Computed values

We ran B3LYP-D4/C-PCM on the solvated second intermediate (INT2) in OH⁻ cleavage of the Si-Si bond of cluster SiH2(SiH3)-SiH3 (Si model) in aqueous solution (1 further explicit water, etchant at 1 mol/L, associative path; at this point: with the bond broken and a new group on the center) and found that its Si-Si distance (bond to the leaving group) is 4.084 Å, its Si-O distance (new bond) is 1.662 Å and its angle between the new bond and the bond to the leaving group is 48 degrees.
We ran r2SCAN ΔSCF on an Au atom occupying a Ge lattice site (Au(Ge)) in rutile GeO2 in P42/mnm (charge +1, atom: O with 2 Ge at 1.88 to 1.93 Å and 1 Au at 1.97 Å, 2.0 Å from the defect) (remark: such values missed their lab check) and found that its core-level O 1s binding-energy shift (relative to the perfect crystal) is 0.54 eV, its initial-state part of the O 1s shift (relative to the perfect crystal) is 1.08 eV and its final-state (screening) part of the O 1s shift (relative to the perfect crystal) is -0.54 eV.
When a Zn atom (bonded to 4 O; 3.36 Å from the defect) at an O vacancy (charge +2; the missing O was bonded to 2 In and 2 Zn; nearest metals Zn at 2.0 Å, In at 2.4 Å, Zn at 2.6 Å, In at 2.9 Å and Zn at 3.3 Å) in amorphous In-Zn oxide (In:Zn = 1:5) is calculated with r²SCAN (remark: such values missed their lab check; a learned potential made the glass), the quadrupole coupling C_Q of ⁶⁷Zn is 13.5 MHz and the field-gradient asymmetry η is 0.19.
When an In atom (with a share of the trapped electrons; neighbours O at 2.08, 2.18, 2.21 and 2.23 Å; nearest metal In at 2.99 Å; 1.88 Å from the defect) at an O vacancy with one H 4.0 Å away (charge -1; as H on metal; the missing O was bonded to 4 In; the metals nearest to the vacant site are In at 1.7 Å, In at 1.9 Å, In at 2.0 Å, Zn at 3.7 Å and Ga at 3.8 Å) in amorphous In-Ga-Zn oxide (In:Ga:Zn = 4:1:1) is calculated with r²SCAN (remark: such values missed their lab check, which had only other elements; a learned potential made the glass; metals trap two of the electrons, and in HSE06 such forms are almost never as stable as charge +1; the sign means little, as η is near 1), the quadrupole coupling C_Q of ¹¹⁵In is -200 MHz and the field-gradient asymmetry η is 0.85.
When an O atom (bonded to 1 Ga and 3 Zn at 1.92 to 2.00 Å) in amorphous Ga-Zn-O with Ga:Zn = 1:1 (defect-free, melt-quenched sample 3) is calculated with LAK on r2SCAN geometries (remark: such values missed their lab check; a learned potential made the glass), the quadrupole coupling C_Q of ¹⁷O is -1.81 MHz.
When the reaction Ru(acac)2(CO)2* → Ru(CH3C(O)CHC(CH2)O)(acac)(CO)2* + H* on Ru(0001) precovered with 7.5 O per nm² (1.59 nm² cell, acac: acetylacetonate) is calculated with RPBE//rev-vdW-DF2 (remark: any barrier to entering the layer is left out), the energy of the transition state relative to the gas-phase reactant is 1.94 eV.
We ran DD-r2SCAN on the Si–vacancy complex (Si(Al)–Va(As)) in zincblende AlAs in F-43m (most stable geometry for each charge state) (remark: the pair may not be bound; not checked against measurements) and found that its lowest principal value of the elastic dipole (positive if it expands the crystal) (charge +2, Fermi level at the valence band top) is -0.4 eV, its middle principal value of the elastic dipole (positive if it expands the crystal) (charge +2, Fermi level at the valence band top) is -0.4 eV and its highest principal value of the elastic dipole (positive if it expands the crystal) (charge +2, Fermi level at the valence band top) is -0.1 eV.
When the reaction Sc(acac)3(g) + SiH2Cl2(g) → ScSi(s) + 9/4 CH3C(O)CHCCH2(g) + 15/4 CO(g) + 15/4 H2(g) + 2 HCl(g) (acac: acetylacetonate) is calculated with ωB97M-V with measured sublimation enthalpies and rev-vdW-DF2's formation energy of the solid (remark: this method missed its lab check), the reaction enthalpy at 298 K is 14.41 eV.